DFT results

r2SCAN gives trigonal Lu1 Pb2 Rh3 in P-3m1 a D_calc of 13.51 g/cm^3, an E_hull (compound itself excluded from the hull) of 70 meV/atom, a cohesive energy (E_coh) of 4.78 eV per atom and a DOS(EF) of 0.67 per eV per atom. r2SCAN gives PbSb2O6-type SrSb2O6 in P-31m a D_calc of 5.42 g/cm^3, an E_hull (compound itself excluded from the hull) of -104 meV/atom and a cohesive energy (E_coh) of 4.74 eV per atom. r2SCAN gives monoclinic Co2 H1 O4 in P2/m a D_calc of 5.80 g/cm^3, an E_hull (compound itself excluded from the hull) of 10 meV/atom, a cohesive energy (E_coh) of 4.48 eV per atom and a DOS(EF) of 0.08 per eV per atom. r2SCAN+rVV10 gives rhombohedral Bi2 Mn1 Te4 in R-3m a D_calc of 7.30 g/cm^3, an E_hull (compound itself excluded from the hull) of 4 meV/atom and a cohesive energy (E_coh) of 2.99 eV per atom.